First-principles data

Task: estimate the r2SCAN+D3(BJ) result for ordered Mg$_{0.5}$Cd$_{0.25}$Hg$_{0.25}$S$_{0.5}$Se$_{0.5}$ [No. 25] (+3% biaxial strain in the (010) plane) (remark: without LO-TO splitting).
Answer: top zone-centre optical mode 315 cm⁻¹

Q: What does DFT-PBEsol give for CsAcTeSe [No. 160]?
A: The computed E$_g$ is 1.89 eV.

Task: estimate the mBJ result for ordered Mg$_{0.75}$Zn$_{0.25}$O [No. 65] (+2% biaxial strain in the (001) plane, other dimensions held).
Answer: computed E$_g$ 5.05 eV

Task: estimate the DFT-PBEsol result for PbGeSi$_4$ [No. 156].
Answer: bulk modulus B$_0$ 69 GPa

Task: estimate the DFT-r2SCAN result for CrSe2 [Pa-3].
Answer: ΔH$_f$ -0.59 eV/atom

Q: What does DFT-HSE06 give for Rb$_2$LuGaBrCl$_5$ [No. 1]?
A: The computed E$_g$ is 4.76 eV.

Task: estimate the MS0 result for Sn2TeSe5S [Cm] (remark: doubtful: it includes the strain energy of another functional's geometry).
Answer: enthalpy of mixing ΔH$_{mix}$ from the P$\bar{3}$1m end members Sn$_2$TeS$_6$ and Sn$_2$TeSe$_6$ 1.393 meV atom⁻¹

Q: What does DFT-PBEsol give for ordered K$_{0.5}$Na$_{0.5}$BaBr$_3$ [No. 146]?
A: The G$_{VRH}$ is 4.63 GPa, the isotropic Young's modulus in the Voigt–Reuss–Hill (VRH) scheme is 12.57 GPa, the second-order elastic constant C$_{11}$ is 23.19 GPa, the second-order elastic constant C$_{12}$ is 14.69 GPa and the second-order elastic constant C$_{13}$ is 11.50 GPa.

Task: estimate the DFT (LDA) result for Mo$_4$InGeC$_2$ [No. 187].
Answer: ΔH$_f$ -0.14 eV/atom

Task: estimate the DFT-PBEsol result for HfPtGe [P-62m].
Answer: average volume per atom 16.6 Å3/atom

Task: estimate the optB88-vdW result for TaGeAs [No. 107].
Answer: ΔH$_f$ -0.12 eV/atom

Task: estimate the r2SCAN+SOC result for LaAgSi [I41md].
Answer: average volume per atom 23.8 Å3/atom

Q: What does DFT-PBEsol give for TlMgInCl$_6$ [No. 149] (remark: doubtful)?
A: The electron effective mass is 0.86 mₑ.

Task: estimate the DFT-PBEsol result for ordered CdS$_{0.5}$Se$_{0.25}$Te$_{0.25}$ [No. 8].
Answer: transverse elastic wave velocity in the polycrystal 1.676 km s⁻¹ and Debye temperature from elastic constants 185.8 K

Task: estimate the DFT-HSE06 result for AlB2-type TiB$_2$.
Answer: mean density of states in a window of roughly ±0.4 eV centred on E$_F$ 0.117 states/eV per atom

Q: What does HISS give for AgMnO$_2$ [No. 12] (+1% biaxial strain in the (100) plane) (remark: not the ground state)?
A: The maximum spin magnetic moment on a single atom is 3.538 μ_B, the total energy per atom referenced to zero strain is 1.960 meV atom⁻¹ and the mean in-plane stress σ$_∥$ (positive = tensile) is 2.527 GPa.

Q: What does optB86b-vdW give for Ti3C [Cmcm]?
A: The computed E$_g$ is 0.00 eV.

Q: What does DFT-r2SCAN give for AgZn$_2$InO$_4$ [No. 121] (-3% uniaxial strain along [110], other dimensions held)?
A: The average nearest-neighbour interatomic distance is 2.010 Å, the shortest In nearest-neighbour distance is 2.051 Å and the maximum first-shell bond length around indium is 2.057 Å.

Task: estimate the vdW-DF3-opt2 result for AlMo$_5$ [No. 65].
Answer: computed E$_g$ 0.00 eV

Q: What does AM05 give for Na$_2$MgSnSe$_4$ [No. 82] (at 1.5 GPa)?
A: The average volume per atom is 27.2 Å3/atom.

Task: estimate the DFT-r2SCAN result for HfZr2SiC4 [P3m1] (+1.5% biaxial strain in the (11-20) plane) (remark: doubtful).
Answer: low-frequency dielectric constant 19.2

Q: What does DFT-PBEsol give for ordered SrLuCuSe$_{0.5}$S$_{2.5}$ [No. 8]?
A: The electron effective mass is 0.59 mₑ.

Q: What does DFT-PBEsol give for hexagonal Co$_3$N (-0.75% biaxial strain in the (11-20) plane)?
A: The average volume per atom is 9.2 Å3/atom.

Task: estimate the DFT-r2SCAN result for K$_2$PtS$_2$ [No. 36] (remark: without LO-TO splitting).
Answer: top zone-centre optical mode 351 cm⁻¹

Task: estimate the r2SCAN+D3(BJ) result for F [No. 176] (at 2 GPa).
Answer: frequency of the lowest Γ-point optical mode (negative values denote imaginary frequencies) -81.59 cm⁻¹

Task: estimate the DFT (LDA) result for CaF$_2$ [No. 136].
Answer: ΔH$_f$ -4.09 eV/atom
As measured, CaF2 (Fm-3m) has a formation enthalpy of -1220 kJ/mol (298 K).

Q: What does QSGW give for LiInTe$_2$ [No. 164]?
A: The computed E$_g$ is 1.07 eV.
Experiment gives LiInTe2 (chalcopyrite, I-42d) a band gap of 1.46 eV.

Q: What does PET-MAD-S 1.6 (machine-learned potential) give for CsRbCaCl$_2$Br$_2$ [No. 107]?
A: The G$_{VRH}$ is 8.68 GPa, the isotropic Young's modulus in the Voigt–Reuss–Hill (VRH) scheme is 22.36 GPa, the highest Γ-point phonon frequency of the simulation cell is 286.0 cm⁻¹, the Poisson's ratio (Voigt–Reuss–Hill average) is 0.288, the longitudinal wave speed c$_L$ in a polycrystal is 3.033 km s⁻¹ and the transverse elastic wave velocity in the polycrystal is 1.655 km s⁻¹.

Q: What does DFT-PBEsol give for ordered In$_{0.5}$Al$_{0.5}$N [No. 160] (-1.6% biaxial strain in the (10-10) plane)?
A: The frequency of the lowest Γ-point optical mode (negative values denote imaginary frequencies) is 133.1 cm⁻¹, the average lattice thermal conductivity at 300 K is 84.00 W m-1 K-1, the lattice thermal conductivity κ$_⊥$ (normal to c) at 300 K is 93.81 W m-1 K-1, the c-axis κ$_{lat}$ at 300 K is 64.39 W m-1 K-1 and the isotopically pure lattice thermal conductivity κ$_{pure}$ at 300 K, averaged over x, y and z is 84.94 W m-1 K-1.

Task: estimate the GW (G0W0@r2SCAN) result for Li$_2$ScTlS$_2$Se$_2$ [No. 1] (-2.25% uniaxial strain along [010], other dimensions held).
Answer: computed E$_g$ 3.05 eV

Q: What does r2SCAN+D3(BJ) give for ZnSe [No. 194]?
A: The mean density of states in a window of roughly ±0.2 eV centred on E$_F$ is 0.076 states/eV per atom and the energy difference ΔE with respect to the wurtzite phase is 306.9 meV atom⁻¹.

Q: What does DFT-r2SCAN give for Sr$_2$IrO$_3$ [No. 71]?
A: The frequency of the lowest Γ-point optical mode (negative values denote imaginary frequencies) is 114.7 cm⁻¹.